{"formula": "3C-SiC", "sg": "F-43m", "case": "B on C's site next to B on Si's site, 3C polytype, charge +1, spin 1/2, about Cs symmetry, nucleus: Si with 3 C at 1.85 to 1.88 Å and 1 B at 1.99 Å, 1.99 Å from the atom with the most spin, mean of 2 alike", "xc": "r²SCAN on HSE06 geometries", "remark": "probably depends on the cell's size", "spin-up minus spin-down electron count in the atom's Voronoi cell [electrons]": 0.040}
{"formula": "insertion SiH₂I₂(g) + SiF₂(g) → SiHF₂SiHI₂(g)", "xc": "transition-state theory with Eckart tunneling on PW6B95-D3(BJ)//ωB97X-D3(BJ)", "remark": "the same calculation in ωB97M-V missed its lab check on rates; may be far slower at low pressure", "log10 of the bimolecular rate constant in cm³/(molecule·s) at 100 °C (high-pressure limit)": -27.7, "log10 of the bimolecular rate constant in cm³/(molecule·s) at 200 °C (high-pressure limit)": -24.9, "log10 of the bimolecular rate constant in cm³/(molecule·s) at 300 °C (high-pressure limit)": -23.1, "log10 of the bimolecular rate constant in cm³/(molecule·s) at 400 °C (high-pressure limit)": -21.8}
{"formula": "amorphous In-Zn oxide (In:Zn = 2:1)", "case": "O atom (bonded to 1 In and 3 Zn; 3.31 Å from the defect) at an O vacancy (charge +2; the missing O was bonded to 2 In and 1 Zn; nearest metals Zn at 1.5 Å, In at 2.1 Å, Zn at 2.7 Å, In at 2.9 Å and Zn at 3.1 Å)", "xc": "HSE06 on r²SCAN geometries", "remark": "such values missed their lab check; a learned potential made the glass", "¹⁷O quadrupole coupling constant (C_Q) [MHz]": 2.28}
{"formula": "α-cristobalite SiO2(101) with 4.9 single silanols per nm²", "case": "band of the O-H stretch of OH bonded to Hf (the 3rd highest in wavenumber of 3 such; one mode per cell) at the reacting site before the step Hf-O-H* + AlMe3 → Hf-O-AlMe2* + CH4 (earlier: HfCl4 binds at O-H and loses Cl as HCl, then H2O replaces the grafted group's Cl with OH, releasing HCl (three times)), 1.6 nm² cell", "xc": "r²SCAN+rVV10", "remark": "such values missed their lab check in r2SCAN+rVV10", "ν̃_harm [cm-1]": 3807, "anharmonic wavenumber estimated from a Morse potential [cm-1]": 3623, "harmonic freq. (deuterated, H → D) [cm-1]": 2771}
{"formula": "Ta2N", "sg": "P-31m", "case": "Ir migration by the interstitial mechanism", "xc": "r2SCAN", "net atomic charge of Ir from Bader analysis, lowest-energy state [e]": -1.42, "Ir magnetic moment in the lowest-energy configuration [μ_B]": 0, "relaxation volume in the lowest-energy state [Å³]": 18.9, "shortest Ir–Ta interatomic distance in the most stable configuration [angstrom]": 2.42, "shortest Ir–N interatomic distance in the most stable configuration [angstrom]": 2.64}
{"formula": "non-crystalline In-Ga oxide of metal composition In:Ga = 1:5", "case": "O atom (neighbours Ga at 1.82 Å (which has 4 O), Ga at 1.89 Å (5 O), Ga at 2.04 Å (5 O)), lower-energy rearrangement of defect-free quenched sample 3, with a broadening of 1 eV, photon energies calibrated to the peak measured for ZnO", "xc": "r²SCAN with a full core hole", "remark": "not checked against measurements; a learned potential made the glass", "peak absorption cross section at the oxygen K edge (1st peak out of 3) [Mb]": 1.35, "O K-edge XAS peak cross-section (peak 2 of 3) [Mb]": 0.73, "O K-edge XANES intensity at the top of peak 3 of 3 (as a cross section) [Mb]": 0.68}
{"formula": "hexagonal titanium", "sg": "P6₃/mmc", "case": "interstitial Rh diffusion", "xc": "optB86b-vdW on r²SCAN geometries", "remark": "the same calculation in r2SCAN missed its lab check", "highest transition-state energy, with the substitutional dopant as the zero of energy [eV]": 1.78}
{"formula": "bare (111)-oriented nickel surface", "case": "ordered monolayer of the alcohol C10H5F17O (R-OH → RO* + ½ H2, R = 1H,1H,2H,2H-perfluorodecyl), molecular coverage 2.4 nm⁻², 1 per periodic cell", "xc": "BEEF-vdW on rev-vdW-DF2 geometries", "remark": "not checked against measurements", "monolayer formation energy per molecule from the uncoated substrate and the vapor (negative values favorable) [eV]": -1.05, "WF of the uncoated surface [eV]": 5.27}
{"formula": "amorphous In-Ga-Zn oxide (In:Ga:Zn = 5:1:3)", "case": "O atom (bonded to 1 In and 3 Zn; 3.72 Å from the defect) at interstitial H (charge +1; as a hydroxyl; nearest metals Zn at 2.4 Å, Ga at 2.4 Å, In at 2.4 Å, In at 2.5 Å and Zn at 2.6 Å)", "xc": "r2SCAN", "remark": "not checked against measurements; a learned potential made the glass; without the cell's charged background, about 0.2 eV higher per unit of positive charge; with the core hole its sign may differ", "ΔE_B(O 1s, initial state) with respect to the pristine-film O average [eV]": 0.29, "initial-state ΔBE(O 1s) vs. the same atom without the defect [eV]": 0.32}
{"formula": "chlorine loss from adsorbed SiCl₂F (SiCl₂F* → SiClF* + Cl*) on the Mo/Si-terminated (110) slab of tetragonal MoSi₂", "xc": "harmonic transition-state theory on optB88-vdW//rev-vdW-DF2", "remark": "the same calculation in rev-vdW-DF2 missed its lab check on barriers", "log10 of the forward rate constant in s⁻¹ at 200 °C": 12.9, "log10 of the forward rate constant in s⁻¹ at 300 °C": 13.0, "log10 of the forward rate constant in s⁻¹ at 400 °C": 13.0, "common logarithm of the rate constant of the back reaction in s⁻¹ per site, at 300 °C and unit coverages": 11.8}
{"formula": "non-crystalline Ga-Zn oxide of metal composition Ga:Zn = 1:1", "case": "Ga atom (bonded to 4 O at 1.81 to 1.92 Å) (the highest in coupling of 6 such), defect-free, melt-quenched sample 3", "xc": "HSE06 on r²SCAN geometries", "remark": "such values missed their lab check; a learned potential made the glass", "C_Q (e²qQ/h) of ⁷¹Ga [MHz]": 23.1}
{"formula": "cleavage of SiH₂I₂* into SiH₂I* + I* on a CoSi₂(111) slab terminated by Si and pre-covered by 1.3 diisopropylacetamidinate per nm²", "case": "1.49 nm² cell, iPr-amd: N,N'-diisopropylacetamidinate", "xc": "rev-vdW-DF2", "breaking Si-I bond distance at the TS [angstrom]": 2.78, "imaginary frequency of the transition state (magnitude, rigid slab) [cm-1]": 13, "total net Bader charge of the adsorbed species in the TS geometry [e]": -0.45, "change in forward activation energy on including zero-point energy [eV]": -0.03}